r2SCAN predicts that tetragonal NaPb (space group #123) has a formation energy from the elements of -0.23 eV per atom. In the lab, NaPb (I41/acd) shows a formation enthalpy of -11 kcal/mol (298 K).
revTPSS predicts that tetragonal In₂BAlSb₄ (space group #115) (remark: doubtful: it includes the strain energy of another functional's geometry) has a formation energy from the elements of 0.23 eV per atom.
PBE predicts that trigonal TaNbC (space group #156) has a formation energy from the elements of -0.60 eV per atom.
PBE predicts that orthorhombic TiTaAl₂ (space group #47) has a formation energy from the elements of -0.33 eV per atom.
LDA predicts that tetragonal CdSn₃O₄ (space group #99) (remark: doubtful: it includes the strain energy of another functional's geometry) has a formation energy from the elements of -1.32 eV per atom.
r2SCAN predicts that monoclinic hafnium silicate (space group #3) has a formation energy from the elements of -3.23 eV per atom. In experiments on HfSiO4 (hafnon (zircon structure), I41/amd), the formation enthalpy is -2050.6 kJ/mol (298 K, drop solution calorimetry).
PBE predicts that ScInN2 (space group Cm) (remark: doubtful: it includes the strain energy of another functional's geometry) has a formation energy from the elements of -0.73 eV per atom.
LDA predicts that orthorhombic Pb₂SSe (space group #38) (remark: doubtful: it includes the strain energy of another functional's geometry) has a formation energy from the elements of -0.51 eV per atom.
PBEsol gives rhombohedral Li₂AuPtCd₄ (space group #160) a formation energy from the elements of -0.31 eV per atom.
PBE gives WMoS3Se (space group P3m1) (remark: doubtful: it includes the strain energy of another functional's geometry) a formation energy from the elements of -0.82 eV per atom.
AM05 gives tetragonal CaSn₂ZnO₄ (space group #99) (remark: doubtful: it includes the strain energy of another functional's geometry) a formation energy from the elements of -1.62 eV per atom.
PBEsol predicts that monoclinic Ge₂SiN₄ (space group #9) (remark: doubtful) has a formation energy from the elements of -0.44 eV per atom.
PBEsol+D3(BJ) gives gallium antimonide-I a formation energy from the elements of -0.07 eV per atom. When GaSb (F-43m) is measured, the formation enthalpy is -41.7 kJ/mol (ZnS type, 298 K).
PBEsol gives tetragonal Co₆ZnGeC₂ (space group #123) a formation energy from the elements of -0.07 eV per atom.
PET-OMAD-S (machine-learned potential) predicts that hexagonal Zr₃Si₃P₈ (space group #174) has a formation energy from the elements of -0.23 eV per atom.
SevenNet-0+D3(BJ) (machine-learned potential) gives tetragonal Cs₂HgF₄ (space group #139) a formation energy from the elements of -2.23 eV per atom.